Calculated properties

compound & symmetry & case & theory & remark & result \\
\hline
VTiTaC3 & #156 & neutral O in an interstitial position (O_i), 24-atom cell & r2SCAN & - & maximum host-atom displacement 0.286 Å \\
Mg3Cd2ZnSe6 & #156 & neutral Mg vacancy (V_Mg) (site 1 of 3), 48-atom cell, from the pure elements & r²SCAN+D3(BJ)-ATM & doubtful: it includes the strain energy of another functional's geometry & formation energy 5.43 eV \\